First-principles data

TiWSi4 in F222 was studied in MACE-MPA-0 (machine-learned potential), where its lowest zone-center optical phonon frequency (negative if imaginary) equals 149.4 cm^-1. Within PET-MAD-S 1.6+D3(BJ) (machine-learned potential), rhombohedral scandium indium aluminum nitride (Sc3InAl4N8) in R-3m is found to have a lowest zone-center optical phonon frequency (negative if imaginary) of 172.2 cm^-1. In2AlAs2Sb in P3m1 was studied in DFT-r2SCAN, where its lowest zone-center optical phonon frequency (negative if imaginary) equals 34.91 cm^-1. cubic rubidium thallium platinum iodide (RbTlPtI6) in F-43m was studied in PET-OMat-S (machine-learned potential), where its lowest zone-center optical phonon frequency (negative if imaginary) equals -25.42 cm^-1. Within GFN1-xTB (tight binding), 4H-C is found to have a lowest zone-center optical phonon frequency (negative if imaginary) of 387.4 cm^-1. Sb2TaOsO8 in I-4 was studied in SevenNet-l3i5 (machine-learned potential), where its lowest zone-center optical phonon frequency (negative if imaginary) equals -93.67 cm^-1. Within DFT-PBEsol, tetragonal Na-Ga compound NaGa4 in I4/mmm ((001) biaxial strain, ε = -2.4%) is found to have a lowest zone-center optical phonon frequency (negative if imaginary) of 64.87 cm^-1. Within DFT-r2SCAN, TiMo in Cmmm (+3.38% shear strain between [100] and [010]) is found to have a lowest zone-center optical phonon frequency (negative if imaginary) of 168.6 cm^-1. cubic ReSTe in F-43m was studied in DFT-r2SCAN, where its lowest zone-center optical phonon frequency (negative if imaginary) equals 91.78 cm^-1. tetragonal Ru-Co-Ni compound Ru2Co3Ni3 in P-4m2 was studied in SevenNet-l3i5 (machine-learned potential), where its lowest zone-center optical phonon frequency (negative if imaginary) equals 126.1 cm^-1. tetragonal magnesium cobalt oxide (Mg2Co3O5) in I-4m2 was studied in SevenNet-0 (machine-learned potential), where its lowest zone-center optical phonon frequency (negative if imaginary) equals 80.76 cm^-1. Within MACE-MPA-0 (machine-learned potential), trigonal magnesium zinc selenide (MgZn2Se3) in P3m1 is found to have a lowest zone-center optical phonon frequency (negative if imaginary) of 45.83 cm^-1. tetragonal YC2 in I4/mmm was studied in optB88-vdW, where its lowest zone-center optical phonon frequency (negative if imaginary) equals 329.4 cm^-1. Within MACE-MPA-0 (machine-learned potential), RuTiV2O8 in Imm2 is found to have a lowest zone-center optical phonon frequency (negative if imaginary) of 74.83 cm^-1. Within PET-OMat-S (machine-learned potential), orthorhombic W-Ir-Co compound W2Ir3Co3 in Amm2 is found to have a lowest zone-center optical phonon frequency (negative if imaginary) of 96.16 cm^-1. Within MACE-MPA-0+D3(BJ) (machine-learned potential), rhombohedral BiAsSTe2 in R3m (fixed BiSbSTe2 cell) is found to have a lowest zone-center optical phonon frequency (negative if imaginary) of 27.08 cm^-1. Within RPBE, tetragonal W-Pt compound WPt3 in I4/mmm ((001) biaxial strain, ε = -2.25%) is found to have a lowest zone-center optical phonon frequency (negative if imaginary) of 102.5 cm^-1. trigonal titanium oxide (TiO2) in P3121 was studied in DFT-PBEsol, where its lowest zone-center optical phonon frequency (negative if imaginary) equals 16.31 cm^-1, its average high-frequency dielectric constant equals 3.664, its static refractive index n(0) averaged over directions equals 1.914 and its Δn (n_e − n_o) equals 0.036. When TiO2 (anatase, I41/amd) is measured, the refractive index is 2.5612 (at 589.3 nm). When TiO2 (rutile, P42/mnm) is measured, the electronic permittivity is 7.33 (low temperature) and the size of the birefringence is 0.29 (at 589 nm). A sheet of TiSnS2Se2 was studied in PET-OMat-S (machine-learned potential), where its lowest zone-center optical phonon frequency (negative if imaginary) equals -110.4 cm^-1. Na2S in Fm-3m was studied in PBE+D3(BJ), where its lowest zone-center optical phonon frequency (negative if imaginary) equals 198.0 cm^-1. orthorhombic InGaAsSb in Pmm2 was studied in DFT (LDA), where its lowest zone-center optical phonon frequency (negative if imaginary) equals 46.59 cm^-1. orthorhombic Y3GeN3O2 in Fmm2 was studied in MACE-MPA-0 (machine-learned potential), where its lowest zone-center optical phonon frequency (negative if imaginary) equals -67.65 cm^-1. 2H-WSe2 (+1% (0001) biaxial strain, out-of-plane dimension fixed) was studied in PBE+D3(BJ), where its lowest zone-center optical phonon frequency (negative if imaginary) equals 24.65 cm^-1, its average high-frequency dielectric constant equals 13.05 and its static refractive index n(0) averaged over directions equals 3.613. As measured, unstrained WSe2 (P63/mmc) has a refractive index of 4.5. Within DFT (LDA), rhombohedral CdSnSeTe in R3m is found to have a lowest zone-center optical phonon frequency (negative if imaginary) of 68.61 cm^-1. Within SevenNet-0 (machine-learned potential), HfZrC2O8 in I-4m2 is found to have a lowest zone-center optical phonon frequency (negative if imaginary) of 142.9 cm^-1. Cu3Au-type LiAu3 was studied in PET-OMat-S (machine-learned potential), where its lowest zone-center optical phonon frequency (negative if imaginary) equals 80.98 cm^-1. Within rev-vdW-DF2, hexagonal tantalum lead selenide (TaPbSe2) in P-6m2 is found to have a lowest zone-center optical phonon frequency (negative if imaginary) of 21.63 cm^-1. monoclinic iridium platinum nickel silicide (Ir2PtNiSi4) in Pm was studied in SevenNet-0 (machine-learned potential), where its lowest zone-center optical phonon frequency (negative if imaginary) equals 57.34 cm^-1. Zr2N2O in I4/mmm was studied in DFT (LDA), where its lowest zone-center optical phonon frequency (negative if imaginary) equals 160.9 cm^-1. Within DFT-PBE, hexagonal tantalum nitride (TaN) in P-6m2 (fixed WN cell) is found to have a lowest zone-center optical phonon frequency (negative if imaginary) of 550.9 cm^-1. Within PBE+D3(BJ), trigonal GaIn3Se3S in P3m1 is found to have a lowest zone-center optical phonon frequency (negative if imaginary) of 17.14 cm^-1. HgZnSe2 in P3m1 was studied in Stillinger-Weber (force field), where its lowest zone-center optical phonon frequency (negative if imaginary) equals 56.40 cm^-1.